formula  symmetry  case  method  remark  result
trigonal Zr<sub>5</sub>SSe<sub>9</sub>  P3m1  -3% isotropic strain within the (0001) plane  rVV10  -  elastic strain energy 19.49 meV per atom; average in-plane stress (tensile positive) -4.063 GPa
cubic TiS<sub>2</sub>  Fd-3m  +2% isotropic strain within the (110) plane  PET-OMAD-S+D3(BJ) (machine-learned potential)  -  elastic strain energy 4.892 meV per atom; average in-plane stress (tensile positive) 2.199 GPa
MgTiAg4  Cmmm  +1.5% uniaxial strain along [100]  MACE-MPA-0 (machine-learned potential)  -  elastic strain energy 1.776 meV per atom; tension-positive uniaxial stress 2.122 GPa
rhombohedral Hg<sub>4</sub>Mg<sub>3</sub>Se<sub>2</sub>Te<sub>5</sub>  R3m  +1.6% axial strain along [0001] at fixed cross-section  GGA-PBEsol  -  elastic strain energy 1.592 meV per atom; tension-positive uniaxial stress 1.006 GPa
tetragonal MoW<sub>5</sub>Nb<sub>4</sub>  P4/mmm  -2.4% uniaxial strain parallel to [100]  PET-OMat-S (machine-learned potential)  -  elastic strain energy 8.459 meV per atom; tension-positive uniaxial stress -6.845 GPa
rhombohedral Sn<sub>4</sub>SiGe<sub>3</sub>  R3m  -1.5% uniaxial strain parallel to [0001]  GFN1-xTB (tight binding)  -  elastic strain energy 1.678 meV per atom; tension-positive uniaxial stress -1.076 GPa
trigonal GeSi<sub>5</sub>  P3m1  -2.4% uniaxial strain parallel to [11-20]  Tersoff (force field)  -  elastic strain energy 5.177 meV per atom; tension-positive uniaxial stress -3.327 GPa
rhombohedral In<sub>2</sub>Ag<sub>3</sub>Cu<sub>3</sub>  R-3m  -1.5% isotropic strain within the (10-10) plane  GGA-PBEsol  doubtful  elastic strain energy 2.766 meV per atom
Li3SeH  Pm-3m  +1% biaxial strain in the (111) plane, other dimensions held  r²SCAN  -  elastic strain energy 0.453 meV per atom; average in-plane stress (tensile positive) 0.880 GPa
monoclinic HfCa<sub>3</sub>Sr<sub>3</sub>O<sub>8</sub>  C2/m  +2% uniaxial strain parallel to [001]  CHGNet 0.3.0 (machine-learned potential)  -  elastic strain energy 2.099 meV per atom; tension-positive uniaxial stress 2.082 GPa
rhombohedral COTe  R3m  +2% axial strain along [11-20] at fixed cross-section  vdW-DF-cx  -  elastic strain energy 0.003 meV per atom; tension-positive uniaxial stress 0.142 GPa
tetragonal MnKF<sub>3</sub>  I4/mcm  +3% uniaxial strain parallel to [001]  PET-OMat-S+D3(BJ) (machine-learned potential)  not the ground state  elastic strain energy 3.488 meV per atom; tension-positive uniaxial stress 2.405 GPa
monoclinic C<sub>2</sub>HgN<sub>2</sub>Se<sub>2</sub>  P2<sub>1</sub>/c  -3% axial strain along [010] at fixed cross-section  PET-OMAD-S+D3(BJ) (machine-learned potential)  -  elastic strain energy 1.530 meV per atom; tension-positive uniaxial stress -0.919 GPa
tetragonal Fe<sub>7</sub>Mn  I4/mmm  [100], [001] shear strain component = +5.4%  MEAM (force field)  -  elastic strain energy 12.45 meV per atom; shear stress σ<sub>s</sub> 6.277 GPa
Sb2AsS2  C2/m  +2.25% biaxial strain in the (001) plane  r2SCAN+D3(BJ)  -  elastic strain energy 5.554 meV per atom; average in-plane stress (tensile positive) 1.547 GPa
rhombohedral MoTi<sub>3</sub>N<sub>4</sub>  R-3m  +2% isotropic strain within the (0001) plane  MACE-MPA-0 (machine-learned potential)  -  elastic strain energy 8.066 meV per atom; average in-plane stress (tensile positive) 6.552 GPa
tetragonal Ag<sub>2</sub>NiPd<sub>9</sub>  P4/mmm  under biaxial strain of -3% in the (001) plane, other dimensions fixed  r²SCAN  doubtful  elastic strain energy 33.71 meV per atom; average in-plane stress (tensile positive) -13.02 GPa
trigonal Al<sub>4</sub>Ga<sub>2</sub>P<sub>5</sub>As  P3m1  -4.5% isotropic strain within the (0001) plane  GFN1-xTB (tight binding)  -  elastic strain energy 45.56 meV per atom; average in-plane stress (tensile positive) -8.128 GPa
SbInF6  R-3  -2.25% biaxial strain in the (0001) plane  SevenNet-0 (machine-learned potential)  doubtful: it relaxed to a cell whose proportions differ from the given one's by over 8%  elastic strain energy 0.569 meV per atom; average in-plane stress (tensile positive) -0.196 GPa
HfScIr2  P42/mmc  +3.6% uniaxial strain along [100], other dimensions held  CHGNet 0.3.0 (machine-learned potential)  -  elastic strain energy 12.26 meV per atom; tension-positive uniaxial stress 6.473 GPa
tetragonal Cu<sub>2</sub>KCsC<sub>4</sub>  P4/mmm  under biaxial strain of +1.5% in the (001) plane, other dimensions fixed  r²SCAN  -  elastic strain energy 1.268 meV per atom; average in-plane stress (tensile positive) 0.575 GPa
orthorhombic C<sub>2</sub>Cl<sub>4</sub>N<sub>3</sub>P  Cmcm  -1.5% isotropic strain within the (010) plane  r2SCAN+D3(BJ)  -  elastic strain energy 0.589 meV per atom; average in-plane stress (tensile positive) -0.355 GPa
cubic Al<sub>7</sub>Ti  Fm-3m  under biaxial strain of +2% in the (001) plane, other dimensions fixed  PET-OMat-S (machine-learned potential)  -  elastic strain energy 8.049 meV per atom; average in-plane stress (tensile positive) 3.614 GPa
tetragonal Sn<sub>3</sub>Ge<sub>3</sub>Se<sub>5</sub>Te  P4mm  +1.6% isotropic strain within the (001) plane  SOGGA11  -  elastic strain energy 6.821 meV per atom; average in-plane stress (tensile positive) 3.012 GPa
tetragonal LiPt<sub>4</sub>Sc<sub>5</sub>  P4/mmm  -1.6% isotropic strain within the (001) plane  GGA-PBEsol  doubtful  elastic strain energy 6.940 meV per atom
GaIn<sub>3</sub>Te<sub>4</sub>  -  two-dimensional crystal, -0.75% uniaxial strain along the shortest lattice vector  PET-OMAD-S (machine-learned potential)  -  elastic strain energy 0.290 meV per atom; 2D uniaxial stress σ (positive in tension) -0.318 N/m
Y2Si2O7  P21/m  -1% biaxial strain in the (010) plane  MACE-MPA-0 (machine-learned potential)  -  elastic strain energy 1.408 meV per atom; average in-plane stress (tensile positive) -1.685 GPa
monoclinic Hg<sub>2</sub>Cs<sub>2</sub>Br<sub>2</sub>I<sub>3</sub>Cl  Pm  +1.6% uniaxial strain parallel to [001]  SevenNet-0 (machine-learned potential)  -  elastic strain energy 1.327 meV per atom; tension-positive uniaxial stress -0.028 GPa
Pt3Pd2In  Fddd  -3% biaxial strain in the (001) plane, other dimensions held  GGA-PBEsol  doubtful  elastic strain energy 47.55 meV per atom
trigonal Hg<sub>4</sub>Cd<sub>2</sub>S<sub>3</sub>Se<sub>3</sub>  P3m1  +1.2% isotropic strain within the (0001) plane  Stillinger-Weber (force field)  -  elastic strain energy 2.565 meV per atom; average in-plane stress (tensile positive) 1.281 GPa
trigonal Tl<sub>4</sub>Ga<sub>3</sub>InSe<sub>8</sub>  P3m1  under biaxial strain of +1% in the (0001) plane, other dimensions fixed  r2SCAN+D3(BJ)  -  elastic strain energy 1.447 meV per atom; average in-plane stress (tensile positive) 0.871 GPa
hexagonal AlPO<sub>4</sub>  P6<sub>4</sub>22  -2% isotropic strain within the (0001) plane  GGA-PBEsol  -  elastic strain energy 4.338 meV per atom; average in-plane stress (tensile positive) -2.261 GPa